DFT (PBE) predicts that a Li_Cd× center in LiAg2Cd in No. 225 (supercell size: 32 atoms, reference: pure elements) (remark: doubtful) has a formation energy of -0.1 eV.

DFT-LDA predicts that C3Si(11-20) surface in No. 160 (8.5 Å thin film) has a work function of 5.2 eV.

DFT (PBE) predicts that tetragonal Fe2As(100) surface (9.2 Å thin film) has a mean distance to the nearest neighbour of 2.419 Å, a distance between the film's outermost nuclei of 8.097 Å and a shortest distance between two atoms of 2.334 Å.

DFT (PBE) predicts that TaNbC2 in No. 156 has a density of states within about 0.4 eV of the Fermi level of 0.412 states/eV per atom.